compound  case  theory  remark  ¹⁷O NMR quadrupolar coupling parameter C_Q [MHz]
a-InGaZnO4  O atom (bonded to 1 In, 2 Ga and 1 Zn; 3.62 Å from the defect) at interstitial H (charge +1; as a hydroxyl; nearest metals Ga at 2.3 Å, Zn at 2.6 Å, In at 2.8 Å, In at 2.9 Å and In at 3.0 Å)  LAK on r²SCAN geometries  such values missed their lab check; a learned potential made the glass; includes a lasting rearrangement of the glass; the sign means little, as η is near 1  2.42